Computed values

LaOsSi₃ (I4mm), at the r2SCAN equilibrium geometry by r²SCAN + Boltzmann transport with a constant mean free path (remark: this method missed its lab check) -> ordinary RH (B ∥ a, B → 0, 295 K) 1.30 ×10⁻¹⁰ m³/C, ordinary weak-field Hall coefficient at 295 K with the field along the c axis (negative for electron-like carriers) 1.50 ×10⁻¹⁰ m³/C, ordinary Hall coefficient R0 in the weak-field limit at 295 K, averaged over directions (negative for electron-like carriers) 1.37 ×10⁻¹⁰ m³/C
CaPtCd (Pnma), r²SCAN geometry, b < a < c setting by PBEsol + Boltzmann transport with a constant mean free path (remark: the same calculation in r2SCAN missed its lab check) -> ordinary RH (B ∥ a, B → 0, 295 K) 0.380 ×10⁻¹⁰ m³/C, 295 K ordinary Hall coeff. (low field, B along b, − for electrons, + for holes) -3.23 ×10⁻¹⁰ m³/C, ordinary weak-field Hall coefficient at 295 K with the field along the c axis (negative for electron-like carriers) -1.56 ×10⁻¹⁰ m³/C, ordinary Hall coefficient R0 in the weak-field limit at 295 K, averaged over directions (negative for electron-like carriers) -1.47 ×10⁻¹⁰ m³/C
luberoite (Pt₅Se₄), r²SCAN geometry, b < a < c setting by HSE06 + Boltzmann transport with a constant mean free path (remark: the same calculation in r2SCAN missed its lab check) -> ordinary Hall coefficient R0 in the weak-field limit at 295 K, averaged over directions (negative for electron-like carriers) 1.49 ×10⁻¹⁰ m³/C
Au₃In₂ (P3̄m1), at the r2SCAN equilibrium geometry by LAK + Boltzmann transport with a constant relaxation time (remark: the same calculation in r2SCAN missed its lab check on Hall coefficients for a constant mean free path; the lattice has imaginary phonons at 295 K in one or more functionals) -> ordinary RH (B ∥ a, B → 0, 295 K) 1.30 ×10⁻¹⁰ m³/C, ordinary weak-field Hall coefficient at 295 K with the field along the c axis (negative for electron-like carriers) 0.895 ×10⁻¹⁰ m³/C, ordinary Hall coefficient R0 in the weak-field limit at 295 K, averaged over directions (negative for electron-like carriers) 1.17 ×10⁻¹⁰ m³/C
skutterudite LaRu₄Sb₁₂, at the r2SCAN equilibrium geometry by r²SCAN + Boltzmann transport with a constant mean free path (remark: this method missed its lab check) -> ordinary Hall coefficient R0 in the weak-field limit at 295 K (negative for electron-like carriers) 15.7 ×10⁻¹⁰ m³/C
half-Heusler MgNiBi (F4̄3m), at the r2SCAN equilibrium geometry by HSE06 + Boltzmann transport with a constant mean free path (remark: the same calculation in r2SCAN missed its lab check) -> ordinary Hall coefficient R0 in the weak-field limit at 295 K (negative for electron-like carriers) 2.10 ×10⁻¹⁰ m³/C
Cu2GeS3 (Imm2), r2SCAN structure, axes a < c < b by r²SCAN + spin-orbit coupling + Boltzmann transport with a constant mean free path (remark: the same calculation in r2SCAN missed its lab check; its Fermi surface is small, so slight doping could change this greatly; it has a gap, or nearly one, in some functional, so may be no metal; a component's sign depends on the scattering that is assumed; so anisotropic that a polycrystal's value can lie far from the mean) -> ordinary RH (B ∥ a, B → 0, 295 K) -1240 ×10⁻¹⁰ m³/C, 295 K ordinary Hall coeff. (low field, B along b, − for electrons, + for holes) 341 ×10⁻¹⁰ m³/C, ordinary weak-field Hall coefficient at 295 K with the field along the c axis (negative for electron-like carriers) -1120 ×10⁻¹⁰ m³/C, ordinary Hall coefficient R0 in the weak-field limit at 295 K, averaged over directions (negative for electron-like carriers) -672 ×10⁻¹⁰ m³/C
Heusler Ni₂ZnGe, at the r2SCAN equilibrium geometry by r²SCAN + spin-orbit coupling + Boltzmann transport with a constant relaxation time (remark: the same calculation in r2SCAN missed its lab check on Hall coefficients for a constant mean free path) -> ordinary Hall coefficient R0 in the weak-field limit at 295 K (negative for electron-like carriers) 0.516 ×10⁻¹⁰ m³/C
Na (elemental sodium) (Im3̄m), at the r2SCAN equilibrium geometry by LAK + Boltzmann transport with a constant relaxation time (remark: the same calculation in r2SCAN missed its lab check on Hall coefficients for a constant mean free path) -> ordinary Hall coefficient R0 in the weak-field limit at 295 K (negative for electron-like carriers) -2.35 ×10⁻¹⁰ m³/C
Mo₅Ge₃C (P6₃/mcm), at the r2SCAN equilibrium geometry by r²SCAN + Boltzmann transport with a constant mean free path (remark: this method missed its lab check; so anisotropic that a polycrystal's value can lie far from the mean) -> ordinary RH (B ∥ a, B → 0, 295 K) 1.40 ×10⁻¹⁰ m³/C, ordinary weak-field Hall coefficient at 295 K with the field along the c axis (negative for electron-like carriers) -7.56 ×10⁻¹⁰ m³/C, ordinary Hall coefficient R0 in the weak-field limit at 295 K, averaged over directions (negative for electron-like carriers) -1.58 ×10⁻¹⁰ m³/C
L21 AgAuZn₂ by PBEsol + Boltzmann transport with electron-phonon scattering (remark: the same calculation in r2SCAN missed its lab check on Hall coefficients for a constant mean free path) -> ordinary Hall coefficient R0 in the weak-field limit at 295 K (negative for electron-like carriers) 0.592 ×10⁻¹⁰ m³/C, lattice-scattering-limited Hall mobility at 295 K 9.3 cm²/(V s)
LaNiP (P6₃/mmc), at the r2SCAN equilibrium geometry by PBEsol + Boltzmann transport with a constant relaxation time (remark: the same calculation in r2SCAN missed its lab check on Hall coefficients for a constant mean free path; so anisotropic that a polycrystal's value can lie far from the mean) -> ordinary RH (B ∥ a, B → 0, 295 K) 8.62 ×10⁻¹⁰ m³/C, ordinary weak-field Hall coefficient at 295 K with the field along the c axis (negative for electron-like carriers) 8.68 ×10⁻¹⁰ m³/C, ordinary Hall coefficient R0 in the weak-field limit at 295 K, averaged over directions (negative for electron-like carriers) 8.64 ×10⁻¹⁰ m³/C
Rb₂Au₃ (Immm), r²SCAN geometry, a < b < c setting by r²SCAN + spin-orbit coupling + Boltzmann transport with a constant mean free path (remark: the same calculation in r2SCAN missed its lab check; so anisotropic that a polycrystal's value can lie far from the mean) -> ordinary RH (B ∥ a, B → 0, 295 K) -6.37 ×10⁻¹⁰ m³/C, 295 K ordinary Hall coeff. (low field, B along b, − for electrons, + for holes) -5.92 ×10⁻¹⁰ m³/C, ordinary weak-field Hall coefficient at 295 K with the field along the c axis (negative for electron-like carriers) 1.57 ×10⁻¹⁰ m³/C, ordinary Hall coefficient R0 in the weak-field limit at 295 K, averaged over directions (negative for electron-like carriers) -3.58 ×10⁻¹⁰ m³/C
YRh₃ (P6₃/mmc), at the r2SCAN equilibrium geometry by LAK + Boltzmann transport with a constant relaxation time (remark: the same calculation in r2SCAN missed its lab check on Hall coefficients for a constant mean free path) -> ordinary RH (B ∥ a, B → 0, 295 K) -1.24 ×10⁻¹⁰ m³/C, ordinary weak-field Hall coefficient at 295 K with the field along the c axis (negative for electron-like carriers) 2.14 ×10⁻¹⁰ m³/C, ordinary Hall coefficient R0 in the weak-field limit at 295 K, averaged over directions (negative for electron-like carriers) -0.117 ×10⁻¹⁰ m³/C
LuAgSn (P6₃mc), at the r2SCAN equilibrium geometry by r²SCAN + Boltzmann transport with a constant relaxation time (remark: this method missed its lab check on Hall coefficients for a constant mean free path; the mean Hall coefficient's sign depends on the scattering that is assumed; so anisotropic that a polycrystal's value can lie far from the mean) -> ordinary RH (B ∥ a, B → 0, 295 K) 16.1 ×10⁻¹⁰ m³/C, ordinary weak-field Hall coefficient at 295 K with the field along the c axis (negative for electron-like carriers) 28.8 ×10⁻¹⁰ m³/C, ordinary Hall coefficient R0 in the weak-field limit at 295 K, averaged over directions (negative for electron-like carriers) 20.3 ×10⁻¹⁰ m³/C
LiCaPb (P-6m2), r2SCAN structure by LAK + Boltzmann transport with a constant mean free path (remark: the same calculation in r2SCAN missed its lab check) -> ordinary RH (B ∥ a, B → 0, 295 K) 14.8 ×10⁻¹⁰ m³/C, ordinary weak-field Hall coefficient at 295 K with the field along the c axis (negative for electron-like carriers) 15.6 ×10⁻¹⁰ m³/C, ordinary Hall coefficient R0 in the weak-field limit at 295 K, averaged over directions (negative for electron-like carriers) 15.1 ×10⁻¹⁰ m³/C
Nb₂Be₁₇ (R3̄m), at the r2SCAN equilibrium geometry by HSE06 + Boltzmann transport with a constant mean free path (remark: the same calculation in r2SCAN missed its lab check) -> ordinary RH (B ∥ a, B → 0, 295 K) 4.09 ×10⁻¹⁰ m³/C, ordinary weak-field Hall coefficient at 295 K with the field along the c axis (negative for electron-like carriers) 0.830 ×10⁻¹⁰ m³/C, ordinary Hall coefficient R0 in the weak-field limit at 295 K, averaged over directions (negative for electron-like carriers) 3.00 ×10⁻¹⁰ m³/C
ZrTiAs (I4/mmm), at the r2SCAN equilibrium geometry by HSE06 + Boltzmann transport with a constant mean free path (remark: the same calculation in r2SCAN missed its lab check; so anisotropic that a polycrystal's value can lie far from the mean) -> ordinary RH (B ∥ a, B → 0, 295 K) 11.3 ×10⁻¹⁰ m³/C, ordinary weak-field Hall coefficient at 295 K with the field along the c axis (negative for electron-like carriers) 3.01 ×10⁻¹⁰ m³/C, ordinary Hall coefficient R0 in the weak-field limit at 295 K, averaged over directions (negative for electron-like carriers) 8.52 ×10⁻¹⁰ m³/C
filled skutterudite LaFe₄P₁₂, at the r2SCAN equilibrium geometry by r²SCAN + Boltzmann transport with a constant mean free path (remark: this method missed its lab check) -> ordinary Hall coefficient R0 in the weak-field limit at 295 K (negative for electron-like carriers) 7.13 ×10⁻¹⁰ m³/C
Li₂MgIn (Fm3̄m), at the r2SCAN equilibrium geometry by r²SCAN + spin-orbit coupling + Boltzmann transport with a constant mean free path (remark: the same calculation in r2SCAN missed its lab check) -> ordinary Hall coefficient R0 in the weak-field limit at 295 K (negative for electron-like carriers) 1.19 ×10⁻¹⁰ m³/C
BaIr₂P₂ (I4/mmm), at the r2SCAN equilibrium geometry by LAK + Boltzmann transport with a constant relaxation time (remark: the same calculation in r2SCAN missed its lab check on Hall coefficients for a constant mean free path; a component's sign depends on the scattering that is assumed) -> ordinary RH (B ∥ a, B → 0, 295 K) 0.390 ×10⁻¹⁰ m³/C, ordinary weak-field Hall coefficient at 295 K with the field along the c axis (negative for electron-like carriers) -1.23 ×10⁻¹⁰ m³/C, ordinary Hall coefficient R0 in the weak-field limit at 295 K, averaged over directions (negative for electron-like carriers) -0.149 ×10⁻¹⁰ m³/C
Pd₂As (Cmc2₁), after r2SCAN structural relaxation, unit cell with a < c < b by r²SCAN + Boltzmann transport with a constant mean free path (remark: this method missed its lab check; the bands' parts of the mean Hall coefficient nearly cancel, so unequal scattering could change even its sign) -> ordinary RH (B ∥ a, B → 0, 295 K) -10.6 ×10⁻¹⁰ m³/C, 295 K ordinary Hall coeff. (low field, B along b, − for electrons, + for holes) 1.05 ×10⁻¹⁰ m³/C, ordinary weak-field Hall coefficient at 295 K with the field along the c axis (negative for electron-like carriers) 3.25 ×10⁻¹⁰ m³/C, ordinary Hall coefficient R0 in the weak-field limit at 295 K, averaged over directions (negative for electron-like carriers) -2.09 ×10⁻¹⁰ m³/C
LaIr₄B₄ (P4₂/n), at the r2SCAN equilibrium geometry by r²SCAN + Boltzmann transport with a constant mean free path (remark: this method missed its lab check; so anisotropic that a polycrystal's value can lie far from the mean) -> ordinary RH (B ∥ a, B → 0, 295 K) 4.17 ×10⁻¹⁰ m³/C, ordinary weak-field Hall coefficient at 295 K with the field along the c axis (negative for electron-like carriers) -35.0 ×10⁻¹⁰ m³/C, ordinary Hall coefficient R0 in the weak-field limit at 295 K, averaged over directions (negative for electron-like carriers) -8.88 ×10⁻¹⁰ m³/C
Li₄RhH₅ (I4/mmm), at the r2SCAN equilibrium geometry by LAK + Boltzmann transport with a constant mean free path (remark: the same calculation in r2SCAN missed its lab check) -> ordinary RH (B ∥ a, B → 0, 295 K) -0.026 ×10⁻¹⁰ m³/C, ordinary weak-field Hall coefficient at 295 K with the field along the c axis (negative for electron-like carriers) -6.21 ×10⁻¹⁰ m³/C, ordinary Hall coefficient R0 in the weak-field limit at 295 K, averaged over directions (negative for electron-like carriers) -2.09 ×10⁻¹⁰ m³/C